Calculations on the neutral H_i defect in Cu2ScO4 (I41/a) (28-atom supercell, elemental reference states) with r2SCAN yield a ΔEf of -0.22 eV.

With r2SCAN, we obtain for a neutral O vacancy (next to 2 Fe) in Sr3Fe2GaO9 (P-3m1) (45-atom cell, from the pure elements) a ΔEf of 0.77 eV.

Calculations on the neutral Ge_i defect in Ge2Si (C2221) (Ge-rich limit, 24-atom supercell) with mBEEF (remark: doubtful: it includes the strain energy of another functional's geometry) yield a ΔEf of 2.62 eV.

Calculations on the neutral Pb_i defect in Pb4S3Se (Fmm2) (32-atom supercell, elemental reference states) with HSE06 (remark: doubtful: it includes the strain energy of another functional's geometry) yield a ΔEf of 3.22 eV.

With r2SCAN+SOC, we obtain for the neutral In_Sr defect in InZn3Pt4Sr2 (P-4m2) (30-atom supercell, elemental reference states) (remark: doubtful: it includes the strain energy of another functional's geometry) a ΔEf of 2.32 eV.

With PBEsol, we obtain for the neutral Vac_N defect (next to 4 Cr, 1 Mo and 1 Ta) in CrMo2TaN2 (P4mm) (24-atom supercell, elemental reference states) a ΔEf of 2.27 eV.

With PET-OMat-S (machine-learned potential), we obtain for the neutral Vac_Hf defect in Ni2HfAs2 (P-3m1) (30-atom supercell, elemental reference states) a ΔEf of 2.71 eV.

Calculations on the neutral Vac_Sr defect in Pt3SrSi2 (P63/mmc) (36-atom supercell, elemental reference states) with MS-PBEl (remark: doubtful: it includes the strain energy of another functional's geometry) yield a ΔEf of 3.85 eV.